DFT results

Crystal, Case, Theory, Remark, Average energy above the valence band maximum of the S d level in the conduction band [eV], E_bottom(S d level in CB) − EV [eV], S d-level top in the CB (relative to VBM) [eV], Filling fraction of the S d band within the conduction band [%], S-projected weight of the S d resonance in the conduction band [%]
S-doped cubic BN (F-43m) with 6.25% of the N sites substituted (5.3×10²¹ cm⁻³), "periodic array of neutral dopants, at the undoped r2SCAN lattice, no spin-orbit coupling", r2SCAN, not checked against measurements, 7.55, 7.32, 7.81, 0.0, 34